Calculated properties

When a neutral Hg vacancy defect (Vac<sub>Hg</sub>) (site 4 of 7) in Hg<sub>7</sub>CdS<sub>3</sub>Te<sub>5</sub> [P1] (supercell of 32 atoms) is calculated with r2SCAN meta-GGA, the calculated E<sub>LUMO</sub> − E<sub>HOMO</sub> is 0.000 eV. When Ag replacing Sn (Ag<sub>Sn</sub>) in SnZnSb<sub>2</sub> [I-42d] (1 of 8 replaced) is calculated with rev-vdW-DF2, the calculated E<sub>LUMO</sub> − E<sub>HOMO</sub> is 0.000 eV. When the neutral Cu interstitial (Cu<sub>i</sub>) in ZrCl<sub>2</sub>I<sub>2</sub> [P2/c] (supercell of 30 atoms) is calculated with HSE06+D3(BJ), the calculated E<sub>LUMO</sub> − E<sub>HOMO</sub> is 0.067 eV and the maximum spin magnetic moment on a single atom is 0.265 μB. We ran DFT (PBEsol) on Ge replacing Sb (Ge<sub>Sb</sub>) (next to 4 Ga) in Ga<sub>3</sub>InSb<sub>4</sub> [Pmm2] (1 of 16 replaced) and found that its calculated E<sub>LUMO</sub> − E<sub>HOMO</sub> is 0.000 eV.